Computed values

r²SCAN+rVV10 predicts that initially bare Ag(111), after adsorbing 10.4 N per nm² (0.86 nm² cell) (remark: a rebuilt layer, which a real surface needn't reach) has a number of broken back bonds per cell of 24.